trigonal Zn₂GeTe₄ (P3̄m1, No. 164), (101̄6) facet by r2SCAN+rVV10 (remark: perhaps lowered by a distortion) → γ_surf 0.2 J/m²
Cs2SnTeSe2 (C2/m), (010) surface by r²SCAN → γ_surf 0.1 J/m²
Ti4Nb2WSb (I4/mmm) by r²SCAN → average volume per atom 17 Å³/atom
orthorhombic LiAlSiO₄ (Pnma, No. 62) by r²SCAN → magnetic moment 0.0 Bohr magnetons per atom
orthorhombic Ba₅SiB₂N₆ (Imm2, No. 44) by r2SCAN+rVV10 → average volume per atom 20 Å³/atom
orthorhombic AlAsS (Pbam, No. 55), P(S) by the study of a defect (r2SCAN+rVV10, along one configuration coordinate) → width of the acceptor-related luminescence band at room temperature 0.21 eV, total Huang-Rhys (HR) factor of the defect centre 5.2
monoclinic AcVO₄ (P2₁/c, No. 14) by r²SCAN → average volume per atom 15 Å³/atom
tetragonal HfTiCN (P4/nmm, No. 129) by r²SCAN → bulk modulus B 260 GPa